DFT results

formula, system, theory, remark, Ne Bader charge [e], greatest distance moved by any atom of the glass [angstrom], glass strain energy [eV]
amorphous GeS2, "one Ne atom, at one cell's lowest site, centred 3.21 Å from the nearest atom of the undisturbed glass, closest contact Ne to S 3.21 Å, at rest", r2SCAN+rVV10, a learned potential made the glass, -0.02, 0.03, 0.00